[r2SCAN+rVV10] PtS₂ (Pbca, no. 61): mean electron mass = 0.66 m_e
[r²SCAN] Ga₇Cu₅Sc (Imm2, no. 44): width of hyperbolic range = 0.00 eV, mean interband ε2 from 800 to 2500 nm = 44
[r²SCAN] TcBa₃LiO₆ (C2/c, no. 15): mean Bader charge (Li) = 0.91 e, mean Bader charge (Ba) = 1.54 e, mean Bader charge (Tc) = 2.26 e, mean Bader charge (O) = -1.30 e
[r²SCAN] Al₅PdTi₄ (P4/mmm, no. 123): resistivity times mean free path along worst axis = 25.7 ×10⁻¹⁶ Ω m²
[HSE06] WHf₃Ca₃N₈ (R3̄m, no. 166): calculated least direct gap = 1.36 eV, calculated band gap with spin-orbit coupling = 1.30 eV, calculated least direct gap with spin-orbit coupling = 1.30 eV
[r²SCAN] ZnPd₃ (Pmmn, no. 59): mean Bader basin volume (Pd) = 15.7 Å³, mean Bader basin volume (Zn) = 11.2 Å³
[HSE06] Ba(OH)Cl (Pnma): calculated band gap = 6.60 eV
[HSE06] SrGaBrCl2 (P21/m): calculated least direct gap = 4.50 eV, calculated band gap with spin-orbit coupling = 4.23 eV
[r²SCAN] GaLa₂Ge₆ (C2/m, no. 12): states at the Fermi level = 0.27 per eV per atom
[r²SCAN] Zn₅Rh₅Y₂ (Pmmm, no. 47): absorption of a small sphere in water (400 to 700 nm) = 20 μm²/μm³, absorption of a small sphere in water (700 to 1350 nm) = 4.4 μm²/μm³
[r²SCAN] TiAl₄La₄SrO₁₅ (Pmma, no. 51): electron density of states mass = 2.7 m_e, effective density of conduction states at 300 K = 1.1e+20 per cm³, distance to the next conduction band = 0.02 eV, hole mass = 2.5 m_e, hole density of states mass = 4.9 m_e, effective density of valence states at 300 K = 2.7e+20 per cm³
[r2SCAN+rVV10] Au₂BaTe₂ (I4₁/amd, no. 141): electron density of states mass = 0.63 m_e, effective density of conduction states at 300 K = 1.2e+19 per cm³, distance to the next conduction band = 0.00 eV, hole mass = 0.52 m_e, hole density of states mass = 0.88 m_e, effective density of valence states at 300 K = 2.1e+19 per cm³